Fe3Al2Ge (space group P-3m1) by DFT-PBEsol => softest optical mode frequency at q = 0 (negative if unstable) 182.9 cm^-1
Sc2AlSi2 (space group Immm) by optB86b-vdW => formation energy from the elements -0.72 eV per atom